Computed values

According to transition-state theory on r2SCAN+rVV10, the reaction Ge-H* + SiH2Cl2 → Ge-SiH2Cl* + HCl on Si0.5Ge0.5(100)-(2×1), with one H on each dimer atom (1.22 nm² cell, gas at 10 Pa) (remark: this method missed its lab check on sticking probabilities; one random arrangement of the alloy; with estimated vibrations) has a log₁₀ of the net reaction rate per surface site (s⁻¹) at 150 °C, side reactions ignored of -16.3, a log₁₀ of the net reaction rate per surface site (s⁻¹) at 250 °C, side reactions ignored of -13.1, a log₁₀ of the net reaction rate per surface site (s⁻¹) at 350 °C, side reactions ignored of -10.8 and a log₁₀ of the net reaction rate per surface site (s⁻¹) at 450 °C, side reactions ignored of -9.2. According to DFT (r2SCAN), a substitutional erbium impurity in diamond cubic Si (Fd3̄m, #227) has a r_min(Er–Si), charge state q = +1 of 2.67 Å, an Er dopant offset from the lattice site at q = +1 of 1.04 Å, a r_min(Er–Si), charge state q = 0 of 2.68 Å, an Er dopant offset from the lattice site at q = 0 of 0.97 Å, a r_min(Er–Si), charge state q = -1 of 2.70 Å and an Er dopant offset from the lattice site at q = -1 of 0.98 Å. At the optB88-vdW//r2SCAN+rVV10 level, the reaction MeSO3H → O3SMe* + H* (by O-H scission, opening one of the surface's Si-N bonds; MeSO3H = methanesulfonic acid) on amorphous Si₃N₄, surface groups: 4.3 NH₂/nm² + 4.3 NH/nm² (1.16 nm² cell) (remark: not checked against measurements; its edge-sharing tetrahedra may be unusually reactive; one patch of a glass that a learned potential made; the slab has a lower form) shows an adsorbed-product state energy with respect to the isolated reactants of -1.38 eV. According to LAK on r2SCAN geometries, an O atom (bonded to 1 In and 2 Zn at 1.87 to 2.03 Å) in amorphous 4:2:3 indium-gallium-zinc oxide (defect-free, quenched sample 3) (remark: such values missed their lab check; a learned potential made the glass; the sign means little, as η is near 1) has a NQCC C_Q for ¹⁷O of 5.05 MHz. According to DFT (r2SCAN), tin diffusing interstitially in 4H-SiC (P6₃mc, #186) (path: the lowest for long-range travel within one plane, charge +2) (remark: not checked against measurements) has an activation barrier for hopping of 3.64 eV. At the r2SCAN+rVV10 level, polar orthorhombic (Pca21) ZrO2 with Ti on 25% of the cation sites (stress-free, one quasi-random Zr24Ti8O64 cell, uniform polarization reversal with the polar and spacer layers swapping roles) shows a mean anion travel with respect to the cation sublattice of 0.390 Å and an effective charge of an anion over its travel of -1.92 e. According to DFT (r2SCAN), interstitial zinc in cuprite Cu₂O (in the lowest form on its migration path) (remark: a rival form or path lies close; not checked against measurements) has a relaxation volume in charge state 0 of 0.3 Å3. According to scalar-relativistic MP2, an isolated pair of neutral Sn atoms (lowest electronic state found, classical scattering by the repulsive part of the potential, by centre-of-mass energy) (remark: not checked against measurements) has a diffusion cross section at 100 eV of 5.41 Å² and a diffusion cross section at 300 eV of 3.59 Å². At the rev-vdW-DF2 level, the reaction Al(Me-amd)(CH3)* → Al(Me-amd)* + CH3* on Al-terminated RuAl(100) (Me-amd: N,N'-dimethylacetamidinate) (remark: this method missed its lab check) shows an activation barrier relative to the adsorbed reactant of 1.12 eV. At the RPBE level, a Si dangling-bond trap with three C back-bonds near the nitridated SiO₂/4H-SiC interface on the polar faces (0.7 Å into the 4H-SiC from interface 1, the Si face, (0001), of 4H-SiC against nitrided SiO2, total charge 0, reaction: Si• + HF → Si-F + H) (remark: one path at one site in one model; the reactants have a lower arrangement; the products have a lower arrangement; not checked against measurements) shows a reaction energy of 0.01 eV. According to PBE0-D3(BJ)/SMD//B3LYP-D4 with 12 explicit outer waters, the aqueous half-reaction [TeOF5]⁻ + 2 H⁺ + 2 e⁻ ⇌ [TeF5(H2O)]⁻ (remark: the method's mean absolute error on like measurements is 0.19 V) has a standard half-cell reduction potential versus SHE of 1.27 V. According to r2SCAN+rVV10, the polar Pca2₁ phase of ZrO₂ with 3.12 cat.% Al and F on 1.56% of anion sites (stress-free, one quasi-random Zr31AlO63F cell) has an effective coordination of F atoms of 1.6 and an average bond length l_av of F of 2.053 Å. According to HISS, an osmium dopant on a gallium site in InGaZnO₄ (indium gallium zinc oxide) (P2/m, #10) (with its cations ordered, net spin 1 μB at charge +2 and 0 μB at charge +1) (remark: the spin is unsure; such barriers missed their lab check, and real ones can be far lower) has an electron capture barrier E_b (classical, CCD, initial charge state q = +2) of 0.10 eV, a Marcus barrier for electron capture in charge state +2 of 0.11 eV and a Marcus hole-capture barrier, q = +1 of 0.43 eV. At the ωB97M-V/SMD//B3LYP-D4 level, Si-H bond oxidation by H₂O₂ in water (SiGe cluster model Si(GeH₃)(SiH₃)₂-H) (3 further explicit waters, etchant at 1 mol/L, one-step oxidation) (remark: this method missed its lab check; probably too high, as this functional overestimates saddles with a long O-O bond) shows a Gibbs free energy of activation relative to the separated reactants at 25 °C (Si–O and H–O forming, Si–H and O–O breaking, 4 H transferred) of 181.1 kJ mol⁻¹. At the r2SCAN-D4/SMD//B3LYP-D4 level, the aqueous oxidation of the Si-Si bond of SiH2-SiH2 in the ring SiH2(SiH2)3 (a cluster model of amorphous silicon) by peracetic acid (3 further explicit waters, etchant at 1 mol/L, multistep oxidation) (remark: this method missed its lab check) shows a Gibbs energy of activation at 25 °C taken as the largest increase from the reactants or any preceding minimum of 65.1 kJ mol⁻¹ and a log10(k_Eyring/s⁻¹) per bond at 25 °C with 1 mol/L etchant of 1.4. At the HSE06 on r2SCAN+rVV10 geometries level, wurtzite ZnO with Sr on 4.17% of the cation sites (stress-free, one quasi-random Zn46Sr2O48 cell, uniform polarization reversal through the layered hexagonal structure) (remark: not checked against measurements) shows a ferroelectric switching barrier of 137.6 meV per formula unit.